Simulation summary

compound; symmetry; system; functional; remark; result; experiment
cubic Y2O3; -; Al_Y, on the 8a site with 6 O neighbours at a mean 2.28 Å; DD-RSH-CAM; "the carriers may be the host's own; a charge may not be stable; the host's gap may be too wide"; "(4+/3+) defect level above the top of the valence band 1.28 eV; (4+/3+) defect level below the bottom of the conduction band 5.80 eV; (3+/2+) defect level above the top of the valence band 1.59 eV; (3+/2+) defect level below the bottom of the conduction band 5.49 eV; (2+/0) defect level above the top of the valence band 2.17 eV; (2+/0) defect level below the bottom of the conduction band 4.91 eV"; -
c-Si; -; Re_Si, net spin 2 μB at charge +1 and 1 μB at charge 0; DD-r2SCAN; -; "(1+/0) defect level above the top of the valence band 0.04 eV; (1+/0) defect level below the bottom of the conduction band 1.10 eV"; Si (Fd-3m): defect level below the conduction band 0.35 eV (single crystal, for Re, donor, DLTS)
3C-SiC; -; Ru_Si, in its lowest form at each charge; HSE06 hybrid DFT; not checked against measurements; "(1+/0) defect level above the top of the valence band 0.80 eV; shift per unit pressure of the (+1/0) defect level measured from the valence band edge, E_T − E_V 6 meV/GPa; linear pressure coefficient of E_CBM − ε(+1/0) -8 meV/GPa"; -
α-SnO; P4/nmm; Nb on Sn's site; r2SCAN+rVV10 with HSE06 band edges; "an unsure finite-size correction; less sure for a partly filled d or f shell; a charge may not be stable; this method missed its lab check"; "(2+/1+) defect level above the top of the valence band 0.24 eV; (2+/1+) defect level below the bottom of the conduction band 0.03 eV"; -
Sn-site vacancy in a freestanding monolayer of the 1T polytype of SnS2; -; -; HSE06 hybrid DFT; "a charge is only barely stable; such values missed their lab check"; "(1−/2−) defect level above the top of the valence band 2.42 eV; (1−/2−) defect level below the bottom of the conduction band 0.10 eV; vacuum-aligned ε(-1/-2) -5.02 eV"; -
wurtzite ZnO; -; Cu_Zn–v_Zn center, in its lowest form at each charge; DD-r2SCAN; not checked against measurements; "(0/1−) defect level above the top of the valence band 1.27 eV; shift per unit pressure of the (0/-1) defect level measured from the valence band edge, E_T − E_V -13 meV/GPa; linear pressure coefficient of E_CBM − ε(0/-1) 29 meV/GPa"; -
sapphire (Al2O3); -; Ca_Al, in its lowest form at each charge; DD-r2SCAN; not checked against measurements; "(1+/0) defect level above the top of the valence band 1.57 eV; shift per unit pressure of the (+1/0) defect level measured from the valence band edge, E_T − E_V -5 meV/GPa; linear pressure coefficient of E_CBM − ε(+1/0) 55 meV/GPa"; -
monoclinic ordered In0.125Al0.875N; Cm, No. 8; Ru_In, an ordered alloy; r2SCAN with HSE06 band edges; "less sure for a partly filled d or f shell; a charge may not be stable; the host's gap may be too narrow"; "(1−/2−) defect level above the top of the valence band 4.29 eV; (1−/2−) defect level below the bottom of the conduction band 0.24 eV"; -
Sn substituting for Mo in free-standing monolayer 2H-MoTe2; -; -; r2SCAN+rVV10; such values missed their lab check; "(1−/2−) defect level above the top of the valence band 1.39 eV; (1−/2−) defect level below the bottom of the conduction band -0.22 eV; vacuum-aligned ε(-1/-2) -3.68 eV"; -
orthorhombic GeAsSe; Pnna, No. 52; C_i; r2SCAN+rVV10 with HSE06 band edges; a lower state may be missing; "(1+/0) defect level above the top of the valence band 0.92 eV; (1+/0) defect level below the bottom of the conduction band 1.35 eV"; -
tetragonal ordered Ge0.25Si0.75; P-4m2, No. 115; N_i, an ordered alloy; G0W0 from r2SCAN + r2SCAN relaxation energies; "a lower state may be missing; not converged with the cell's size; not checked against measurements"; "(1+/0) defect level above the top of the valence band 0.21 eV; (0/1−) defect level above the top of the valence band 0.77 eV"; -
rutile MgF2; P42/mnm, No. 136; Mo_Mg; r2SCAN with HSE06 band edges; "less sure for a partly filled d or f shell; an unsure finite-size correction; the carriers may be the host's own; a charge may not be stable; the host's gap may be too narrow"; "(3+/2+) defect level above the top of the valence band 0.69 eV; (3+/2+) defect level below the bottom of the conduction band 8.78 eV"; -
rhombohedral TiBaO3; -; La_Ti; DD-RSH-CAM; "less sure for a partly filled d or f shell; a lower state may be missing; this method missed its lab check"; "(0/1−) defect level above the top of the valence band 1.30 eV; (0/1−) defect level below the bottom of the conduction band 4.00 eV"; -
alpha-quartz SiO2; P3221; Ir on Si's site; DD-RSH-CAM; "spin-orbit coupling matters here, and is left out; less sure for a partly filled d or f shell; the host's gap may be too wide"; "(2−/4−) defect level above the top of the valence band 9.59 eV; (2−/4−) defect level below the bottom of the conduction band 1.33 eV"; -
an adatom of O on free-standing monolayer GeSe (puckered); -; -; dielectric-dependent range-separated hybrid r2SCAN; "one charge is never the lowest in HSE06 (negative U); an unsure charge correction; such values missed their lab check"; "(1−/2−) defect level above the top of the valence band 1.56 eV; (1−/2−) defect level below the bottom of the conduction band 1.10 eV; vacuum-aligned ε(-1/-2) -3.96 eV"; -
B3 AlP; -; H_P; HSE06 hybrid DFT; -; "(2+/0) defect level above the top of the valence band 1.20 eV; (2+/0) defect level below the bottom of the conduction band 1.08 eV"; -
Zn on Mo's site in free-standing monolayer 2H-MoS2; -; -; r2SCAN+rVV10+SOC; "its spin or shape changed in this method; such values missed their lab check"; "(1−/2−) defect level above the top of the valence band 2.06 eV; (1−/2−) defect level below the bottom of the conduction band -0.33 eV; vacuum-aligned ε(-1/-2) -4.07 eV"; -
B-Nb2O5; C2/c, No. 15; Al_Nb; G0W0 from r2SCAN + r2SCAN relaxation energies; "a charge may not be stable; the host's gap is unsure; the carriers probably lie mostly on the host's atoms; not converged with the cell's size; not checked against measurements"; (1−/2−) defect level above the top of the valence band 0.78 eV; -
B on S's site in free-standing monolayer 1T-HfS2; -; -; rev-vdW-DF2; "depends on the cell's size; such values missed their lab check"; "(0/2−) defect level above the top of the valence band 1.61 eV; (0/2−) defect level below the bottom of the conduction band -0.39 eV; vacuum-aligned ε(0/-2) -4.91 eV"; -
free-standing 1T-PtS2 monolayer with an Pt interstitial inside the layer; -; -; r2SCAN+rVV10; "the same atoms are lower as another defect; such values missed their lab check"; "(1+/0) defect level above the top of the valence band 0.42 eV; (1+/0) defect level below the bottom of the conduction band 1.65 eV; vacuum-aligned ε(+1/0) -6.26 eV; (0/1−) defect level above the top of the valence band 1.77 eV; (0/1−) defect level below the bottom of the conduction band 0.29 eV; vacuum-aligned ε(0/-1) -4.91 eV"; -
a-SiOC with 9% C and no H, with a single Zn interstitial; -; mean over cells' lowest sites; r2SCAN+rVV10 on r2SCAN geometries; "not checked against measurements; the glass is a bond-switching model"; (2+/0) defect level above the top of the valence band 1.68 eV; -
Si on W's site in free-standing monolayer WSi2N4; -; -; rev-vdW-DF2; such values missed their lab check; "(1+/0) defect level above the top of the valence band -0.24 eV; (1+/0) defect level below the bottom of the conduction band 2.32 eV; vacuum-aligned ε(+1/0) -5.59 eV; (0/1−) defect level above the top of the valence band 0.78 eV; (0/1−) defect level below the bottom of the conduction band 1.30 eV; vacuum-aligned ε(0/-1) -4.56 eV"; -
N occupying the oxygen site in amorphous 3:1:1 In-Ga-Zn oxide; -; at an O site originally bonded to Zn at 1.96 Å, Zn at 2.06 Å, In at 2.08 Å, Zn at 2.14 Å; HSE06 hybrid DFT; "a learned potential made the glass; not checked against measurements, and a related check on crystals missed; one site in one model"; (1+/1−) defect level above the top of the valence band 2.10 eV; -
H/arsenene (adatom on a free-standing β-phase monolayer); -; -; r2SCAN+rVV10; such values missed their lab check; "(1+/0) defect level above the top of the valence band 0.67 eV; (1+/0) defect level below the bottom of the conduction band 1.25 eV; vacuum-aligned ε(+1/0) -4.99 eV; (0/1−) defect level above the top of the valence band 1.51 eV; (0/1−) defect level below the bottom of the conduction band 0.41 eV; vacuum-aligned ε(0/-1) -4.16 eV"; -
zinc blende InP; F-43m, No. 216; Cl_i; DD-RSH-CAM; "a lower state may be missing; this method missed its lab check"; "(1+/1−) defect level above the top of the valence band 1.08 eV; (1+/1−) defect level below the bottom of the conduction band 0.37 eV"; -
β-Si3N4; -; Ge_N, on the N site with 3 Si neighbours at a mean 1.74 Å, net spin 1 μB at charge -2 and 0 μB at charge -3; HSE06 hybrid DFT; "it has rearranged away from the named sites; one charge is never the lowest (negative U)"; "(2−/3−) defect level above the top of the valence band 5.09 eV; (2−/3−) defect level below the bottom of the conduction band 0.68 eV"; -
amorphous SiO2 with one added Be atom; -; mean over cells' lowest sites; DD-PBE0 on r2SCAN geometries; "not checked against measurements; a learned potential made the glass"; (2+/0) defect level above the top of the valence band 5.56 eV; -
monoclinic BiSbTe3; P2/m, No. 10; Ta_Bi, an ordered alloy; G0W0 from r2SCAN + r2SCAN+rVV10 relaxation energies; "an unsure finite-size correction; spin-orbit coupling matters here, and is left out; less sure for a partly filled d or f shell; a charge may not be stable; not converged with the cell's size; not checked against measurements"; (2+/1+) defect level above the top of the valence band 0.52 eV; -
zinc blende BP; -; C_P; HSE06 + a hydrogenic model with r2SCAN's band mass; not checked against measurements; "(0/1−) defect level above the top of the valence band 0.10 eV; (0/1−) defect level below the bottom of the conduction band 1.86 eV"; -
Al2MgO4 spinel; Fd-3m, No. 227; H_i; r2SCAN with HSE06 band edges; "a lower state may be missing; the host's gap may be too narrow"; "(1+/1−) defect level above the top of the valence band 5.07 eV; (1+/1−) defect level below the bottom of the conduction band 2.11 eV"; -
2H-MoSe2; -; B_Mo; DD-RSH-CAM; "a lower state may be missing; this method missed its lab check"; "(0/1−) defect level above the top of the valence band 0.52 eV; (0/1−) defect level below the bottom of the conduction band 0.87 eV"; -
bixbyite Dy2O3; -; C_O; r2SCAN with HSE06 band edges; "an unsure finite-size correction; a charge may not be stable; the host's gap may be too narrow; 4f levels left out"; "(4+/3+) defect level above the top of the valence band 2.41 eV; (4+/3+) defect level below the bottom of the conduction band 3.04 eV"; -